DFT results

When an O atom (neighbours Ga at 1.86 Å (which has 4 O), Ga at 1.89 Å (4 O), In at 2.17 Å (6 O)) in amorphous InGaO_x (In/Ga = 1/2) (sample 7, generated by quenching, no defect introduced) is calculated with LAK ΔSCF on r²SCAN geometries (remark: not checked against measurements; a learned potential made the glass), the O 1s core-level shift (CLS) from the mean O binding energy in the pristine film is 0.10 eV.
We ran r²SCAN ΔSCF on r²SCAN+rVV10 geometries on an O atom (bonded to H and C, and to Al of the surface; donating an H bond to O) of intact adsorbed EtOH on hydroxylated α-Al2O3(0001), with 5.1 terminal OH and 5.1 bridging OH per nm² (coverage 0.73 per nm²) (remark: not checked against measurements; a bond of the surface opens) and found that its O 1s core-level shift relative to O bonded to H and C in gaseous EtOH is 1.18 eV, its initial-state part of the O 1s shift (relative to O bonded to H and C in gaseous EtOH) is 2.70 eV and its final-state (screening) part of the O 1s shift (relative to O bonded to H and C in gaseous EtOH) is -1.52 eV.
We ran RPBE ΔSCF on r²SCAN+rVV10 geometries on an O atom (bonded to C and Ti, and to Cu of the surface; one of 2 alike) of intact adsorbed Ti(OMe)4 on adsorbate-free Cu(111) (coverage 1.14 × 10¹⁴ cm⁻²) (remark: not checked against measurements) and found that its core-level O 1s binding-energy shift (relative to O bonded to C and Ti in gaseous Ti(OMe)4, after adding the adsorbate-free surface's work function) is -0.58 eV.
We ran HSE06 ΔSCF on r²SCAN+rVV10 geometries on an O atom (in C5H5FeO3; bonded to O and C; one of 2 alike) of the adsorbed product of the step O-Fe(C5H5)* + O3 → O-Fe(C5H5O3)* (earlier: FeCp2 binds at O-H and loses Cp as CpH) on low-cristobalite SiO2 (101) facet terminated by single silanols at 4.9/nm² (coverage 0.61 × 10¹⁴ cm⁻²) (remark: not checked against measurements; the product may have lower forms; less sure, as electrons probably drifted into a level that the hole pulls down) and found that its O 1s binding energy shift relative to O bonded to O in gas-phase O3 is -2.53 eV.
We ran HSE06 ΔSCF on r²SCAN geometries on an O atom (neighbours Zn at 1.94 Å (which has 5 O), In at 2.10 Å (6 O), In at 2.14 Å (6 O), In at 2.28 Å (5 O)) in amorphous InZnO_x (In/Zn = 1/2) (sample 5, generated by quenching, no defect introduced) (remark: not checked against measurements; a learned potential made the glass) and found that its O 1s core-level shift (CLS) from the mean O binding energy in the pristine film is -0.20 eV.
When an O atom (bonded to H and C, and to Ta of the surface) of intact adsorbed MeOH on amorphous Ta2O5 with a surface OH density of 4.7 nm⁻² (coverage 0.79 × 10¹⁴ cm⁻²) is calculated with PBEsol ΔSCF on r²SCAN+rVV10 geometries (remark: not checked against measurements; one small patch, and a learned potential made the glass; the surface is metastable, as it has a lower form), the chemical shift ΔEb of the O 1s binding energy relative to O bound to H and C in gaseous methyl alcohol is -0.39 eV.
We ran HSE06 ΔSCF on an O atom (bonded to 1 Si at 1.59 Å and 1 Zn at 1.88 Å with an angle of 134°; 1.7 Å from the defect's centre; 0.7 Å into the amorphous InGaZnO4 from the interface) at interstitial H (charge +1; 2.5 Å into the amorphous InGaZnO4 from the interface) in a stack of a-SiO2/a-InGaZnO4 stack (remark: atoms' shifts narrowly missed their lab check; one small model of the interface) and found that its O 1s CLS vs. mean BE inside defect-free a-InGaZnO4 is 0.54 eV.
When La replacing Hf adjacent to Ta replacing Hf in ordered Hf0.5Zr0.5O2 (Pc) (polar orthorhombic phase, Hf and Zr in alternate (001) planes, charge 0, atom: O with 1 Ta at 1.88 Å, 1 Zr at 2.22 Å and 1 La at 2.43 Å, 1.9 Å from the defect) is calculated with HSE06 ΔSCF on r²SCAN geometries (remark: such values missed their lab check), the O 1s core-level shift relative to the same site in the perfect crystal is 0.34 eV and the O 1s BE shift referenced to the mean over O sites in the pristine host is 0.10 eV.
We ran LAK ΔSCF on r²SCAN geometries on an O atom (neighbours Ga at 1.82 Å (which has 4 O), Ga at 1.93 Å (5 O), In at 2.22 Å (2 O); 3.57 Å from the defect) at an O vacancy holding one H (charge -1; as H on metal; the missing O was bonded to 1 In and 2 Ga; nearest metals Ga at 1.8 Å, Ga at 2.0 Å, In at 2.5 Å, Zn at 3.3 Å and Ga at 3.4 Å) in amorphous In-Ga-Zn oxide (In:Ga:Zn = 1:4:1) (remark: not checked against measurements; a learned potential made the glass; it may ionize in a larger cell; metals trap two of the electrons, and in HSE06 such forms are almost never as stable as charge +1; without the cell's charged background, about 0.2 eV higher per unit of positive charge) and found that its O 1s core-level shift (CLS) from the mean O binding energy in the pristine film is -0.87 eV.
We ran HSE06 ΔSCF on r²SCAN geometries on an O atom (neighbours In at 2.14 Å (which has 6 O), In at 2.16 Å (5 O), In at 2.17 Å (6 O), In at 2.27 Å (5 O); 2.53 Å from the defect) at an O vacancy holding two H (charge 0; as two H on metals; the missing O was bonded to 1 In and 2 Ga; nearest metals Ga at 2.0 Å, Ga at 2.1 Å, In at 2.4 Å, In at 2.9 Å and Ga at 3.6 Å) in amorphous In-Ga oxide (In:Ga = 2:1) (remark: not checked against measurements; a learned potential made the glass) and found that its O 1s core-level shift (CLS) from the mean O binding energy in the pristine film is -0.02 eV.
We ran PBEsol ΔSCF on r²SCAN+rVV10 geometries on an O atom (bonded to H and C, and to Hf of the surface; accepting an H bond from N, donating an H bond to O) of intact adsorbed EtOH on aminated monoclinic HfO2(001) slab with 3.8 NH2 and 3.8 OH per nm², both in bridge sites (coverage 0.95 × 10¹⁴ cm⁻²) (remark: not checked against measurements; the surface is metastable, as it has a lower form) and found that its O 1s core-level shift relative to O bonded to H and C in gaseous EtOH is -0.91 eV.
We ran HSE06 ΔSCF on r²SCAN geometries on an O atom (of a hydroxyl; neighbours Zn at 1.89 Å (which has 4 O), Zn at 1.97 Å (5 O); H at 0.968 Å; 0.97 Å from the defect) at interstitial H (charge -1; as a hydroxyl; nearest metals Zn at 2.4 Å, Zn at 2.5 Å, Ga at 2.9 Å, Ga at 3.2 Å and In at 3.3 Å) in amorphous multicomponent oxide with In, Ga and Zn cations in a mole ratio of 3:1:2 (remark: a learned potential made the glass; it may ionize in a larger cell; metals trap two of the electrons, and in HSE06 such forms are almost never as stable as charge +1; includes a lasting rearrangement of the glass; without the cell's charged background, about 0.2 eV higher per unit of positive charge) and found that its O 1s core-level shift (CLS) from the mean O binding energy in the pristine film is 1.16 eV.
We ran LAK ΔSCF on r²SCAN geometries on an O atom (neighbours Ga at 1.89 Å (which has 4 O), Ga at 1.90 Å (5 O), In at 2.33 Å (6 O), In at 2.48 Å (6 O)) in amorphous multicomponent oxide with In, Ga and Zn cations in a mole ratio of 2:1:2 (sample 7, generated by quenching, no defect introduced) (remark: not checked against measurements; a learned potential made the glass) and found that its O 1s core-level shift (CLS) from the mean O binding energy in the pristine film is 0.82 eV.
When an O atom (bonded to 1 Si at 1.65 Å and 2 Ga at 1.98 to 2.00 Å; 3.0 Å from the defect's centre; 0.6 Å into the amorphous SiO2 from the interface at the Ga face (0001) of GaN) at an N vacancy with added O (charge +1; 1.3 Å into the GaN from the interface at the Ga face (0001) of GaN) in a stack of SiO2 on the polar planes of GaN is calculated with r²SCAN ΔSCF on HSE06 geometries (remark: atoms' shifts narrowly missed their lab check; one small model of the interface), the O 1s CLS vs. mean BE inside defect-free a-SiO2 is 0.01 eV.
When an O atom (neighbours Ga at 1.85 Å (which has 4 O), In at 2.08 Å (6 O), In at 2.16 Å (6 O)) in amorphous In-Ga oxide (In:Ga = 3:1) (defect-free, quenched sample 6) is calculated with LAK ΔSCF on r²SCAN geometries (remark: not checked against measurements; a learned potential made the glass), the O 1s core-level shift (CLS) from the mean O binding energy in the pristine film is 0.18 eV.
We ran PBEsol ΔSCF on r²SCAN+rVV10 geometries on an O atom (bonded to H and C; accepting an H bond from N, donating an H bond to O) of intact adsorbed hexafluoroacetylacetone (enol) on TiN(111) with a complete NH monolayer at the would-be N positions (coverage 1.08 × 10¹⁴ cm⁻²) (remark: not checked against measurements; an idealized termination; a bond of the surface opens) and found that its core-level O 1s binding-energy shift (relative to O bonded to H and C in gaseous Hhfac, after adding the adsorbate-free surface's work function) is -4.38 eV.
When an O atom (bonded to 1 Zn at 1.95 Å and 2 In at 2.05 to 2.19 Å; 2.8 Å from the defect's centre; 6.5 Å into the amorphous In3GaZn2O8 from the other interface) at Al on In's site with added H (charge +1; 6.9 Å into the amorphous In3GaZn2O8 from the interface) in a stack of amorphous Al2O3 on amorphous In3GaZn2O8 is calculated with PBEsol ΔSCF on HSE06 geometries (remark: atoms' shifts narrowly missed their lab check; one small model of the interface), the O 1s core-level shift (CLS) referenced to the same atom in the defect-free cell is 0.56 eV, the contribution of initial-state effects to the oxygen 1s XPS shift compared with the same atom without the defect is 0.54 eV and the final-state contribution to the O 1s core-level shift relative to the same atom without the defect is 0.02 eV.
When an O atom (bonded to 3 Hf at 2.09 to 2.18 Å; 1.1 Å from the defect's centre; 1.9 Å into the amorphous HfO2 from the interface) at an O vacancy (charge +2; 1.1 Å into the amorphous HfO2 from the interface) in a stack of amorphous HfO2/monolayer WS2 stack is calculated with PBEsol ΔSCF on HSE06+D3(BJ) geometries (remark: atoms' shifts narrowly missed their lab check; one small model of the interface; atoms move off their sites; the defect has rebonded away from its first site), the O 1s core-level shift (CLS) referenced to the same atom in the defect-free cell is 1.02 eV, the contribution of initial-state effects to the oxygen 1s XPS shift compared with the same atom without the defect is 1.05 eV and the final-state contribution to the O 1s core-level shift relative to the same atom without the defect is -0.03 eV.
We ran r²SCAN ΔSCF on HSE06 geometries on an O atom (bonded to 1 Al at 1.80 Å and 3 Hf at 2.21 to 2.33 Å; 2.6 Å from the defect's centre; 1.5 Å into the amorphous HfO2 from the interface) at interstitial H (charge -1; 0.1 Å into the amorphous HfO2 from the interface) in a stack of a-HfO2/a-Al2O3 stack (remark: atoms' shifts narrowly missed their lab check; one small model of the interface; includes a wider rearrangement of the stack) and found that its O 1s core-level shift (CLS) referenced to the same atom in the defect-free cell is -0.16 eV.
When an O atom (bonded to 1 Ge at 1.77 Å and 2 Hf at 2.24 to 2.40 Å; 3.7 Å from the defect's centre; 0.8 Å into the amorphous HfO2 from the interface) at a Ge dangling bond (backed by three Ge) with added F (charge 0; at the interface) in a stack of Ge(001)–HfO2 interface is calculated with HSE06 ΔSCF (remark: atoms' shifts narrowly missed their lab check; one small model of the interface), the O 1s core-level shift (CLS) referenced to the same atom in the defect-free cell is -0.10 eV.
We ran LAK ΔSCF on r²SCAN geometries on an O atom (bonded to 1 Hf at 2.09 Å and 3 Ti at 2.12 to 2.19 Å; 1.3 Å outside the electrode's outer plane) in a stack of TiN(111)/a-HfO2/TiN(111) (+5.2 O/nm²) (remark: atoms' shifts narrowly missed their lab check; one small model of the interface; the stack has a lower, rebuilt form; the shift's zero is unsure by a few tenths of an eV) and found that its core-level shift (CLS) of O 1s from its mean binding energy in amorphous HfO2 between 3 and 5.5 Å from the metal is -0.52 eV.
When an O atom (neighbours Zn at 1.93 Å (which has 3 O), In at 2.19 Å (6 O), In at 2.20 Å (6 O), In at 2.32 Å (5 O); 2.56 Å from the defect) at an O vacancy (charge +2; the missing O was bonded to 2 In and 2 Zn; nearest metals Zn at 2.4 Å, In at 2.5 Å, Zn at 2.7 Å, In at 2.8 Å and Zn at 2.9 Å) in amorphous In-Zn oxide (In:Zn = 1:1) is calculated with LAK ΔSCF on r²SCAN geometries (remark: not checked against measurements; a learned potential made the glass; without the cell's charged background, about 0.2 eV higher per unit of positive charge), the O 1s core-level shift (CLS) from the mean O binding energy in the pristine film is 0.44 eV.
We ran LAK ΔSCF on r²SCAN geometries on an O atom (neighbours Ga at 1.81 Å (which has 4 O), Ga at 1.85 Å (4 O), In at 2.18 Å (5 O); 3.27 Å from the defect) at an O vacancy holding one H (charge +1; as H on metal; the missing O was bonded to 1 In and 2 Ga; nearest metals Ga at 1.6 Å, In at 2.3 Å, Ga at 2.7 Å, Ga at 2.9 Å and Ga at 3.2 Å) in amorphous InGaO_x (In/Ga = 1/5) (remark: not checked against measurements; a learned potential made the glass; includes a lasting rearrangement of the glass; without the cell's charged background, about 0.2 eV higher per unit of positive charge) and found that its O 1s core-level shift (CLS) from the mean O binding energy in the pristine film is -0.30 eV.
We ran LAK ΔSCF on r²SCAN geometries on an O atom (neighbours Ga at 1.86 Å (which has 5 O), Ga at 1.92 Å (6 O), Ga at 1.95 Å (5 O)) in am-Ga2O3 (sample 7, generated by quenching, no defect introduced) (remark: not checked against measurements; a learned potential made the glass) and found that its O 1s core-level shift (CLS) from the mean O binding energy in the pristine film is -1.02 eV.
When an O atom (of a hydroxyl; neighbours Zn at 2.03 Å (which has 4 O), Ga at 2.04 Å (5 O), Zn at 2.15 Å (4 O); H at 0.970 Å; 0.97 Å from the defect) at interstitial H (charge -1; as a hydroxyl; nearest metals Ga at 2.4 Å, Zn at 2.4 Å, Zn at 2.5 Å, Ga at 3.0 Å and Ga at 3.4 Å) in amorphous GaZnO_x (Ga/Zn = 2/1) is calculated with LAK ΔSCF on r²SCAN geometries (remark: a learned potential made the glass; metals trap two of the electrons; includes a lasting rearrangement of the glass; without the cell's charged background, about 0.2 eV higher per unit of positive charge), the O 1s core-level shift (CLS) from the mean O binding energy in the pristine film is 1.97 eV.
We ran r²SCAN ΔSCF on P on Si's site next to Y on Hf's site in HfSiO4 (I41/amd) (charge 0, atom: O with 1 P at 1.53 Å, 1 Hf at 2.21 Å and 1 Y at 2.43 Å, 1.5 Å from the defect) (remark: such values missed their lab check) and found that its binding-energy shift of the O 1s photoemission peak from its position in the defect-free material is 0.92 eV, its O 1s BE shift due to initial-state effects, relative to the perfect lattice is 0.68 eV and its final-state contribution to the O 1s core-level shift relative to the perfect crystal is 0.24 eV.
When an added O atom (bonded to 3 Al at 1.76 to 1.86 Å; 3.4 Å into the amorphous Al2O3 from the interface) at interstitial O (charge -2; 3.4 Å into the amorphous Al2O3 from the interface) in a stack of o-Hf0.5Zr0.5O2(100) on a-Al2O3 is calculated with HSE06 ΔSCF (remark: atoms' shifts narrowly missed their lab check; one small model of the interface; the alloy is an ordered stand-in; includes a wider rearrangement of the stack; a lower structure may be missing; includes this model's interface dipole), the ΔEB(O 1s) relative to the mean defect-free o-Hf0.5Zr0.5O2 line is -0.41 eV.
When an O atom (of a hydroxyl; neighbours Zn at 1.93 Å (which has 4 O), Zn at 1.94 Å (4 O); H at 0.983 Å; 0.98 Å from the defect) at interstitial H (charge +1; as a hydroxyl; nearest metals Zn at 2.4 Å, Ga at 2.5 Å, Zn at 2.5 Å, In at 2.9 Å and In at 3.1 Å) in amorphous multicomponent oxide with In, Ga and Zn cations in a mole ratio of 3:2:1 is calculated with r²SCAN ΔSCF (remark: a learned potential made the glass; without the cell's charged background, about 0.2 eV higher per unit of positive charge), the O 1s core-level shift (CLS) from the mean O binding energy in the pristine film is 0.76 eV.
We ran LAK ΔSCF on r²SCAN geometries on an O atom (bonded to 1 Al at 1.84 Å and 3 W at 2.10 to 2.21 Å; 3.3 Å from the defect's centre; 1.3 Å outside the electrode's outer plane) at an O vacancy (1.4 Å outside the electrode's outer plane) in a stack of W(110)/amorphous Al2O3/W(110) with an excess of 6.2 O atoms nm⁻² (remark: atoms' shifts narrowly missed their lab check; one small model of the interface; the stack has a lower, rebuilt form) and found that its O 1s core-level shift (CLS) referenced to the same atom in the defect-free cell is 0.08 eV.
When Al replacing La adjacent to an O vacancy in hexagonal La2O3 (charge +2, on the O site with 6 La at 2.73 Å and the O site with 4 La at 2.37 to 2.45 Å, atom: O with 1 Al at 1.81 Å and 3 La at 2.38 to 2.43 Å, 1.8 Å from the defect) is calculated with r²SCAN ΔSCF (remark: such values missed their lab check), the O 1s core-level shift relative to the same site in the perfect crystal is 0.84 eV, the O 1s BE shift referenced to the mean over O sites in the pristine host is 0.97 eV, the initial-state contribution to the O 1s core-level shift relative to the same site in the perfect crystal is 0.43 eV and the ΔEB(O 1s) due to final-state effects (vs. the same site in the pristine host) is 0.41 eV.
When an O atom (bonded to 1 H at 0.98 Å and 2 Al at 1.82 to 1.91 Å; bonded to the added H; 1.8 Å into the amorphous Al2O3 from the interface) at an O vacancy with added 2 H (charge +4; 1.6 Å into the amorphous Al2O3 from the interface) in a stack of a-Al2O3/a-InGaZn4O7 stack is calculated with r²SCAN ΔSCF on HSE06 geometries (remark: atoms' shifts narrowly missed their lab check; one small model of the interface; includes a wider rearrangement of the stack; atoms move off their sites; the passivant doesn't stay bonded at the defect), the O 1s CLS vs. mean BE inside defect-free a-Al2O3 is 3.16 eV.
We ran HSE06 ΔSCF on r²SCAN geometries on an O atom (of a hydroxyl; neighbours Zn at 1.95 Å (which has 4 O), Zn at 2.00 Å (4 O); H at 0.983 Å; 0.98 Å from the defect) at interstitial H (charge +1; as a hydroxyl; nearest metals Zn at 2.4 Å, Zn at 2.6 Å, Zn at 3.1 Å, Ga at 3.1 Å and Zn at 3.1 Å) in amorphous GaZnO_x (Ga/Zn = 1/5) (remark: a learned potential made the glass; without the cell's charged background, about 0.2 eV higher per unit of positive charge) and found that its O 1s core-level shift (CLS) from the mean O binding energy in the pristine film is 1.37 eV.